We ran GGA-PBEsol on LaIr2PdAl4 (R-3m) and found that its formation energy is -0.79 eV/atom.
We ran HISS on the (001) surface of YPo (Fm-3m) (9.4 Å film) and found that its calculated band gap is 0.00 eV.
We ran GGA-PBEsol on the (110) surface of PtNiCu3 (Imm2) (4.2 Å film) and found that its work function is 5.27 eV.
We ran vdW-DF-C09 on InGa<sub>6</sub>As<sub>7</sub> (Imm2, no. 44) and found that its calculated widest gap near the Fermi level is 0.241 eV and its calculated gap between filled and empty levels is 0.241 eV.
When a neutral C<sub>i</sub> center in hafnium(III) nitride (HfN) (P6<sub>3</sub>/mmc, no. 194) (36-atom cell) is calculated with r²SCAN, the largest shift of a host atom is 0.752 Å.
When the CoPd<sub>2</sub>(001) surface (Immm, no. 71) (8.1 Å film) is calculated with PBEsol+SOC, the magnetic moment is 0.94 μB/atom.
We ran r²SCAN on In2Cu2Hf2SeS5 (Pm) (remark: doubtful) and found that its electron effective mass is 0.82 m_e.
We ran MS-B86bl on PtAg<sub>3</sub> (Pm-3m, no. 221) and found that its density of states within about 0.4 eV of the Fermi level is 0.371 states/eV per atom.
When a Hg<sub>Al</sub> center in TiAl<sub>2</sub> (I4/mmm, no. 139) (1 in 18) is calculated with PET-MAD-S 1.6 (machine-learned potential), the substitution energy is 1.07 eV.
We ran r²SCAN+SOC on the TiVGe(001) surface (P4/nmm, no. 129) (7.0 Å film) and found that its work function is 3.33 eV.
We ran r²SCAN on the Cs<sub>2</sub>NaScH<sub>6</sub>(110) surface (Fm-3m, no. 225) (6.3 Å film) and found that its calculated smallest direct gap is 3.573 eV.
When α-TeVO<sub>4</sub> is calculated with r²SCAN+rVV10, the largest spin moment on one atom is 0.818 μB.
When FrCu<sub>3</sub>S<sub>2</sub> (P-3m1, no. 164) is calculated with EV93, the calculated widest gap near the Fermi level is 1.926 eV and the calculated gap between filled and empty levels is 1.926 eV.
We ran HSE on a neutral Te<sub>Pb</sub> center (site 1 of 4) in ordered PbS<sub>0.5</sub>Se<sub>0.375</sub>Te<sub>0.125</sub> (P-1, no. 2) (32-atom cell) and found that its mean outward shift of the defect site's first shell of neighbours is 0.033 Å and its largest shift of a host atom is 0.472 Å.
When the Pt<sub>2</sub>Cu(010) surface (Cmcm, no. 63) (11.5 Å film) is calculated with r²SCAN, the mean distance to the nearest neighbour is 2.671 Å, the distance between the film's outermost nuclei is 9.638 Å and the shortest distance between two atoms is 2.647 Å.
We ran HSE12 on a Se<sub>O</sub> center (site 1 of 3) in magnesium orthovanadate (Mg<sub>3</sub>V<sub>2</sub>O<sub>8</sub>) (Cmce, no. 64) (1 in 16) and found that its calculated widest gap near the Fermi level is 3.224 eV and its calculated gap between filled and empty levels is 3.224 eV. Measurements on undoped Mg3V2O8 (Cmce) find an optical gap of 3.85 eV (fundamental absorption boundary, optical absorption).
When a neutral V<sub>Se</sub> center (next to 2 Bi, 3 In and 1 La) in LaIn<sub>2</sub>BiSe<sub>4</sub> (P2/m, no. 10) (32-atom cell, from the pure elements) is calculated with LDA (remark: doubtful: it includes the strain energy of another functional's geometry), the formation energy is 2.18 eV.
When a neutral V<sub>Cl</sub> center (site 1 of 3) in a sheet of AgCoCl<sub>3</sub> (20-atom cell) is calculated with HSE (remark: not the ground state; doubtful: the run may have ended in a false, metastable or unconverged electronic or spin state), the calculated widest gap near the Fermi level is 2.176 eV and the calculated gap between filled and empty levels is 2.176 eV.
We ran rMS-RPBEl on the IrAl<sub>3</sub>(0001) surface (P6<sub>3</sub>/mmc, no. 194) (7.7 Å film) and found that its density of states within about 0.2 eV of the Fermi level is 0.658 states/eV per atom.
When a neutral Ta<sub>Nb</sub> center in TaNbO<sub>5</sub> (C2, no. 5) (28-atom cell) is calculated with evGW0@r²SCAN, the calculated widest gap near the Fermi level is 4.477 eV and the calculated gap between filled and empty levels is 4.477 eV.
When a B<sub>C</sub> center (site 3 of 3) in TaNbW<sub>2</sub>C<sub>3</sub> (R3m, no. 160) (1 in 12) is calculated with r²SCAN, the substitution energy is -0.28 eV.
We ran r²SCAN on the Sc<sub>4</sub>Pd<sub>2</sub>AgIn(10-10) surface (R-3m, no. 166) (6.8 Å film) and found that its work function is 3.51 eV.
When Nb<sub>2</sub>CuZn<sub>3</sub> (P6<sub>3</sub>/mmc, no. 194) is calculated with HSE03, the density of states within about 0.4 eV of the Fermi level is 0.713 states/eV per atom.
When the ordered Cd<sub>0.4</sub>Hg<sub>0.4</sub>Zn<sub>0.2</sub>S(010) surface (Cm, no. 8) (6.1 Å film) is calculated with r²SCAN+SOC (remark: doubtful: it includes the strain energy of another functional's geometry), the surface energy is 0.41 J/m2.
When a Co<sub>Ni</sub> center (site 2 of 2) in TiNi<sub>3</sub>Si<sub>8</sub> (R-3m, no. 166) (1 in 12) is calculated with r²SCAN, the lattice constant a is 3.719 Å, the lattice constant c is 41.37 Å, the mean distance from the doped site to its 8 nearest neighbours is 2.297 Å and the change in volume per atom is -0.287 %.
We ran r²SCAN+SOC on a Sn<sub>Sb</sub> center in Ca<sub>2</sub>Pd<sub>3</sub>Sb (P6<sub>3</sub>/mmc, no. 194) (1 in 6) (remark: doubtful: it includes the strain energy of another functional's geometry) and found that its substitution energy is 0.36 eV.
We ran TASK on a (110) slab of SrCaSn (about 11 Å thick, with Pb for the outermost Ca) and found that its calculated smallest direct gap is 0.398 eV.
When HfZrCS (R3m) is calculated with MACE-MPA-0 (machine-learned potential) (remark: without LO-TO splitting), the highest zone-center phonon is 476 cm-1.
We ran GGA-PBEsol on Fe<sub>2</sub>Pt<sub>3</sub>Ni (P4/mmm, no. 123) and found that its bulk modulus is 236 GPa.
When a W<sub>Ta</sub> center (site 1 of 3) in Hf<sub>2</sub>Ta<sub>5</sub>C<sub>7</sub> (R-3m, no. 166) (20% W) is calculated with HSEsol, the density of states within about 0.4 eV of the Fermi level is 0.227 states/eV per atom.
When the Cs<sub>2</sub>Ni<sub>3</sub>S<sub>4</sub>(110) surface (Fmmm, no. 69) (10.1 Å film) is calculated with r²SCAN+rVV10, the ionization potential is 3.62 eV.
We ran rev-vdW-DF2 on a neutral Sn interstitial in La8Sn5P (I-4) (28-atom cell, from the pure elements) (remark: doubtful: it includes the strain energy of another functional's geometry) and found that its formation energy is 0.97 eV.